| Crystal | Symmetry | Case | Method | Remark | Result |
|---|---|---|---|---|---|
| double perovskite Ca2LaTaO6 | - | - | HSE06 | - | computed Eg (direct) 5.691 eV |
| Ag2Ga2STe3 | C2 | external pressure of 1.5 GPa | r²SCAN | - | computed VBM–CBM gap 1.0 eV |
| Ca2V2O7 | P-1 | +1% biaxial strain in the (001) plane | PBEsol | without LO-TO splitting | top zone-centre optical mode 919 cm⁻¹ |
| Cs2LiScCl6 | Fm-3m | - | r²SCAN | - | computed Eg (direct) 4.272 eV |
| Cu2Pb3GeAs6 | P1 | - | r²SCAN | - | DOS within ~0.4 eV of EF 0.210 states/eV per atom; highest Γ-point phonon frequency of the simulation cell 238.0 cm⁻¹; CuGe2As3–CuPb2As3 mixing energy (Cc endmembers as reference) 12.72 meV atom⁻¹ |
| Cu2InGaSe2Te2 | C2 | - | PBEsol | - | lowest optical-branch frequency at the BZ center (negative for an imaginary mode) 53.37 cm⁻¹ |
| BaAl2AgGe | I4mm | - | HSE06 | doubtful: it includes the strain energy of another functional's geometry | ΔEf -0.4 eV atom⁻¹ |
| CrPd4 | I4/m | - | r²SCAN | not the ground state | lattice parameter along the a axis 6.156 Å; cell length c 3.914 Å; crystal density 10.69 g/cm3; avg. NN distance rNN 2.740 Å |
| CsNaZrF6 | P312 | - | PET-MAD-S 1.6 (machine-learned potential) | - | volume 21 Å³/atom |
| Pd5Zn2Cu | I4/mmm | - | PBEsol | - | C44 109.4 GPa; ν_VRH 0.369 |
| CoNi2Ga3 | P4/mmm | at 6 GPa | OFR2 | - | computed VBM–CBM gap 0.0 eV |
| YMnSi | P4/nmm | - | PBEsol+DMFT | - | maximum long-time d-shell magnetic moment in the paramagnetic phase 2.288 μB; maximum short-time (τ = 0) d-shell moment 2.837 μB |